First-principles data

| Compound | Symmetry | Case | Theory | Remark | Result |
|---|---|---|---|---|---|
| Nb<sub>2</sub>Zr<sub>4</sub>C<sub>3</sub>N<sub>3</sub> | C2/m | W-for-Zr substitution (WZr), 1 in 12 | r2SCAN | - | substitution energy 3.37 eV |
| AlAu<sub>2</sub> | - | (001)-oriented film, about 11 Å thick | HSE06 | doubtful | work function 4.55 eV |
| In5Al3N8 | Pm | - | TASK | - | calculated widest gap near the Fermi level 1.765 eV; calculated gap between filled and empty levels 1.765 eV |
| Mo<sub>3</sub>Zr<sub>3</sub>N<sub>4</sub> | R32 | - | OFR2 | - | density of states within about 0.4 eV of the Fermi level 0.503 states/eV per atom |
| In<sub>2</sub>Zn<sub>3</sub>Ge<sub>3</sub>N<sub>8</sub> | Pm | neutral N-site vacancy (VN) (site 2 of 8), 32-atom cell | PBEsol | - | calculated gap between filled and empty levels 0.000 eV |
| ZrGe<sub>2</sub>O<sub>6</sub> | C2/c | La-for-Zr substitution (LaZr), 1 in 4 | r2SCAN | - | substitution energy 3.32 eV |
| HfZrNi4 | F-43m | neutral Zr vacancy, 24-atom cell | PBEsol | - | density of states within about 0.4 eV of the Fermi level 0.818 states/eV per atom |
| RbNaPb2As2 | P3m1 | (11-20) surface, 4.3 Å film | r2SCAN | - | ionization energy 2.97 eV |
| Cu<sub>6</sub>FeMnSc<sub>8</sub> | Fmmm | - | r2SCAN | - | density of states within about 0.4 eV of the Fermi level 0.799 states/eV per atom; spin polarisation near the Fermi level -16.63 %; largest spin moment on one atom 3.805 μB; energy of mixing from Sc4FeCu3 and Sc4MnCu3 in the Pmmm structure -11.19 meV/atom |
| (1 0 0)-oriented NiRhCaSi<sub>2</sub> surface | I-4m2 | 5.9 Å film | r2SCAN+rVV10 | - | work function 4.10 eV |
| Ga<sub>2</sub>InN<sub>2</sub>As | P3m1 | neutral Ga-site vacancy (VGa) (next to 4 N), 48-atom cell | HSE06 | doubtful | net spin moment of the cell 0.500 μB; largest spin moment on one atom 0.135 μB |
| (0 0 1)-oriented VTiGe surface | I4/mmm | 6.9 Å film | optB88-vdW | - | calculated band gap 0.00 eV |
| Sc2ZrZn | P4/mmm | (110) surface, 4.5 Å film | PBEsol | - | density of states within about 0.2 eV of the Fermi level 1.017 states/eV per atom |
| (1 0 0)-oriented MnSr<sub>2</sub>O<sub>3</sub>Cl surface | P4/nmm | 3.9 Å film | HSE06 | - | ionization energy 5.23 eV |
| CdCu<sub>2</sub>SiS<sub>2</sub>Se<sub>2</sub> | C2 | Hg-for-Cd substitution (HgCd), 1 in 4 | GW (G0W0@r2SCAN) | - | calculated widest gap near the Fermi level 1.204 eV; calculated gap between filled and empty levels 1.204 eV |
| Rb2OsF2Cl4 | C2/m | neutral Rb interstitial, 36-atom cell | r2SCAN | - | net spin moment of the cell 7 μB; largest spin moment on one atom 1.059 μB |
| Sn6AsTe3S2 | C2/m | (010) surface, 19.1 Å film | r2SCAN | - | surface energy 0.18 J/m2 |
| Sr3Al2Si2 | C2/m | - | MS0 | - | density of states within about 0.4 eV of the Fermi level 0.270 states/eV per atom |
| (1 0 0)-oriented V<sub>8</sub>N surface | P4<sub>2</sub>/mnm | 12.9 Å film | HSE06 | - | calculated band gap 0.00 eV |
| (1 0 0)-oriented Ti<sub>2</sub>HfC surface | Cmmm | 4.6 Å film | mBEEF | - | density of states within about 0.2 eV of the Fermi level 1.173 states/eV per atom |
| (0001)-oriented Co<sub>3</sub>Fe<sub>4</sub> surface | R-3m | 5.7 Å film | HSEsol | - | calculated band gap 0.00 eV |
| (11-20)-oriented ordered CaAuAs<sub>0.5</sub>Sb<sub>0.5</sub> surface | P3m1 | 6.8 Å film | SevenNet-0 (machine-learned potential) | - | surface energy 0.50 J/m2 |
| Ga₂SSeTe | Cc, no. 9 | As(Se) defect, 1 in every 6 substituted | SCAN+rVV10 | doubtful: it includes the strain energy of another functional's geometry | substitution energy 1.71 eV |
| ScZrSnC | P63mc | (11-20) surface, 6.7 Å film | PBEsol | - | work function 3.09 eV |